Computed values

Crystal	Space group	System	Method	Remark	Result
Sn2CuPd2Au	No. 156	+1% [1-100] uniaxial strain, lateral dimensions fixed	HSE06	-	DOS within ~0.2 eV of E_F 0.262 states/eV per atom; elastic strain energy 0.959 meV/atom; σ (uniaxial, tension positive) 1.714 GPa
MoCrAs2	No. 26	external pressure of 12 GPa	LAK	-	DOS within ~0.2 eV of E_F 0.582 states/eV per atom
Al3TaTi2	No. 65	-3.6% [100] uniaxial strain	PBEsol	-	DOS within ~0.2 eV of E_F 0.699 states/eV per atom; elastic strain energy 5.784 meV/atom; σ (uniaxial, tension positive) -2.532 GPa
BiIn2Cu	No. 160	-	PBEsol	-	DOS within ~0.2 eV of E_F 0.438 states/eV per atom; average electron speed at the Fermi level 9.190 10⁵ m/s
Mo3W2Nb4	No. 164	+0.5% (0001) biaxial strain	PBEsol	doubtful	DOS within ~0.2 eV of E_F 0.559 states/eV per atom
Hf4C2AsSe	No. 187	-2.25% (0001) biaxial strain	TPSS	-	DOS within ~0.2 eV of E_F 0.286 states/eV per atom
LiAu9	No. 47	-	HISS	-	DOS within ~0.2 eV of E_F 0.211 states/eV per atom
B4N2PAs	No. 8	-	GFN1-xTB (tight binding)	doubtful: it relaxed to a cell whose proportions differ from the given one's by over 8%	DOS within ~0.2 eV of E_F 0.111 states/eV per atom
Co2Ca2N3	No. 12	external pressure of 20 GPa	PBEsol	-	DOS within ~0.2 eV of E_F 0.750 states/eV per atom; max. atomic spin moment m_s 0.000 μB
CoIr2Fe	No. 59	-	PBEsol+SOC	-	DOS within ~0.2 eV of E_F 1.260 states/eV per atom; max. atomic spin moment m_s 1.899 μB; largest magnitude of the atomic orbital moment μ_L 0.097 μB
Mn2FePd6	Fmmm	+3% shear strain between [100] and [010]	WC	not the ground state	DOS within ~0.2 eV of E_F 0.847 states/eV per atom; spin polarization near E_F -27.80 %; max. atomic spin moment m_s 3.630 μB
SrZrFe4Ge4	C2/m	spins ferromagnetic	PBEsol	-	DOS within ~0.2 eV of E_F 0.650 states/eV per atom; spin polarization near E_F -5.83 %; max. atomic spin moment m_s 1.903 μB
Heusler GaRu2Ti	No. 225	-	r²SCAN-L	-	DOS within ~0.2 eV of E_F 0.881 states/eV per atom; average electron speed at the Fermi level 3.259 10⁵ m/s
ZnRuBa2N	No. 123	-	PBEsol	-	DOS within ~0.2 eV of E_F 0.520 states/eV per atom; Hill-averaged shear modulus G_H 30.28 GPa; VRH-averaged elastic modulus E 78.28 GPa; second-order elastic constant C11 105.4 GPa; second-order elastic constant C12 12.65 GPa; second-order elastic constant C13 26.85 GPa
SnIr2Mn	No. 225	-	LDA	-	DOS within ~0.2 eV of E_F 0.666 states/eV per atom; average electron speed at the Fermi level 3.031 10⁵ m/s; spin polarization near E_F -12.03 %; max. atomic spin moment m_s 3.573 μB
AgHfGe2	No. 129	-	r2SCAN	-	DOS within ~0.2 eV of E_F 0.383 states/eV per atom; Hill-averaged shear modulus G_H 63.24 GPa; VRH-averaged elastic modulus E 161.2 GPa; second-order elastic constant C11 197.8 GPa; second-order elastic constant C12 104.4 GPa; second-order elastic constant C13 80.80 GPa
Cd2ScPd3	P4/mmm	-	HSE06	-	DOS within ~0.2 eV of E_F 0.283 states/eV per atom
Zr2V2C3N	R-3m	-	vdW-DF2	-	DOS within ~0.2 eV of E_F 0.391 states/eV per atom
RuMnV4	No. 123	[100], [001] shear strain component = +3%	mTASK	-	DOS within ~0.2 eV of E_F 0.535 states/eV per atom
Lu2N	No. 186	-	r2SCAN	-	DOS within ~0.2 eV of E_F 0.630 states/eV per atom
Zn4RhSc5	No. 123	-	r2SCAN	-	DOS within ~0.2 eV of E_F 0.716 states/eV per atom
Ni5Pu	No. 191	+1% (0001) biaxial strain	r2SCAN	-	DOS within ~0.2 eV of E_F 1.037 states/eV per atom; spin polarization near E_F -4.48 %; max. atomic spin moment m_s 4.735 μB
Cu5Ni3	No. 99	-	MS-PBEl	-	DOS within ~0.2 eV of E_F 0.856 states/eV per atom
Al3Au3Zr2Sc	No. 38	-	HISS+SOC	-	DOS within ~0.2 eV of E_F 0.262 states/eV per atom